Simulation summary

crystal	symmetry	case	theory	remark	formation energy [eV]
trigonal CsRb3K2Bi2	P3m1	neutral cesium-on-potassium antisite (Cs_{K}) (next to 3 Bi, 3 Cs and 3 Rb), pure-element reservoirs, 32-atom supercell	mBEEF	doubtful: it includes the strain energy of another functional's geometry	0.25
rhombohedral Ta3NbMoS10	R3m	neutral missing sulfur atom (v_{S}) (site 6 of 10), pure-element reservoirs, 45-atom supercell	HSE06+D3(BJ)	doubtful: it includes the strain energy of another functional's geometry	3.16
tetragonal Ti5Nb2Au	I4/mmm	neutral missing titanium atom (v_{Ti}) (next to 2 Au, 4 Nb and 2 Ti), pure-element reservoirs, 32-atom supercell	r²SCAN	-	1.90
tetragonal Mn2Pd7Sn3	I4/mmm	neutral manganese-on-tin antisite (Mn_{Sn}) (8-fold site), pure-element reservoirs, 24-atom supercell	PET-OMat-S (machine-learned potential)	doubtful: it relaxed to a cell whose proportions differ from the given one's by over 8%	0.91
tetragonal CaPt4Si2	P42/mnm	neutral silicon self-interstitial (Si_{i}), pure-element reservoirs, 28-atom supercell	r²SCAN	-	1.88
trigonal Hf5TiC2N4	P-3m1	neutral missing hafnium atom (v_{Hf}) (site 3 of 3), pure-element reservoirs, 36-atom supercell	MACE-MPA-0 (machine-learned potential)	-	1.83
monoclinic Sb3O4Cl	P2/c	neutral hydrogen interstitial defect (H_{i}), pure-element reservoirs, 32-atom supercell	GGA-PBEsol	doubtful: this method may have relaxed the cell to another structure than the given one	1.29
monoclinic Tl2Sn2S3	C2/c	neutral missing tin atom (v_{Sn}), pure-element reservoirs, 28-atom supercell	r²SCAN	-	1.43
Y3PdZn3Si2	P31m	neutral Si vacancy, 27-atom cell, from the pure elements	r²SCAN	-	2.25
MoSi	P4/nmm	neutral H interstitial, 32-atom cell, Mo-rich	GGA-PBEsol	-	0.23
Cu2In	Cmcm	neutral Cu-on-In antisite, 36-atom cell, Cu-rich	r²SCAN	-	0.31
tetragonal V7Ir	I4/mmm	neutral vanadium-on-iridium antisite, vanadium-rich, 32 atoms/cell	GGA-PBEsol	-	-0.06
monoclinic MgNi4Al8	C2/m	neutral magnesium-on-nickel antisite (Mg_{Ni}), pure-element reservoirs, 26-atom supercell	GGA-PBEsol	-	2.57
cubic CaYAgAl	F-43m	neutral aluminum-on-silver antisite (Al_{Ag}), pure-element reservoirs, 32-atom supercell	r2SCAN-L	doubtful: it includes the strain energy of another functional's geometry	-0.20
Pb3SnS3Se	Cm	neutral Pb vacancy (site 6 of 6), 48-atom cell, from the pure elements	GGA-PBEsol	-	1.58
Ti3Pt2Ga	P4/mmm	neutral Ga vacancy, 24-atom cell, from the pure elements	r²SCAN	-	2.83
trigonal AuAgIn	P3m1	neutral missing gold atom (v_{Au}) (site 4 of 4), pure-element reservoirs, 48-atom supercell	GGA-PBEsol	-	0.42
orthorhombic Sr2LaNbN4	Pmn21	neutral lanthanum self-interstitial (La_{i}), pure-element reservoirs, 32-atom supercell	r²SCAN	doubtful	3.70
Ge2O3	-	neutral missing germanium atom (v_{Ge}) (3-fold site) in a sheet, germanium-rich, 30 atoms/cell	optB88-vdW	-	3.50
trigonal WMo2AlN4	P3m1	neutral hydrogen interstitial defect (H_{i}), pure-element reservoirs, 32-atom supercell	GGA-PBEsol	-	-0.54
rhombohedral K3Cu3P2	R-3m	neutral copper-on-phosphorus antisite (Cu_{P}), pure-element reservoirs, 32-atom supercell	HSE	doubtful: it includes the strain energy of another functional's geometry	3.70
trigonal VW3CN3	P3m1	neutral missing carbon atom (Va_{C}), pure-element reservoirs, 32-atom supercell	HSE	doubtful: it includes the strain energy of another functional's geometry	2.06
tetragonal Sc2Pt3CuSi4	P-4m2	neutral missing platinum atom (v_{Pt}) (12-fold site), pure-element reservoirs, 40-atom supercell	GGA-PBEsol	-	2.70
tetragonal AgCuHgGeTe4	I-4	neutral germanium-on-silver antisite (Ge_{Ag}), pure-element reservoirs, 32-atom supercell	HSE	doubtful: it includes the strain energy of another functional's geometry	1.80